Cu2MgSiSe4 in Pmn21 by r²SCAN -> heat of formation -0.64 eV/atom
MnGa2F6 in C2/c by r2SCAN+U -> V/N 14.9 Å³/atom
Ba3In2O6(001) surface in I4/mmm by r²SCAN -> ionization potential 4.40 eV
Ti3Te4(10-11) surface in P63/m by r²SCAN -> electron work function 4.52 eV
tricobalt tellurate in C2/c by a test of r2SCAN+U's magnetic order (no splitting calculated) (remark: not an altermagnet) -> mean altermagnetic spin-splitting energy calculated with the HSE06 hybrid functional 0.000 eV
Ge2Te3 in C2/m by r2SCAN+rVV10 -> V/N 35.3 Å³/atom
AgCdAlTe3 in Cm by HSE -> computed minimum direct energy gap 1.34 eV
K2MgGeSe4 in I-42m by AFQMC on cohesion (against r2SCAN+rVV10) -> AFQMC correction to the cohesive energy -0.09 eV/atom
elpasolite Cs2NaScF6 in Fm-3m by AFQMC on cohesion (against r2SCAN) -> AFQMC correction to the cohesive energy 0.03 eV/atom
BaAlSiH in P3m1 by r²SCAN -> heat of formation -0.55 eV/atom
silver thioarsenate(112) surface in I-42m by r²SCAN -> E_surf 0.33 J/m2
fluoranil in P21/c by r2SCAN+rVV10 -> magnetization M 0.00 μB/atom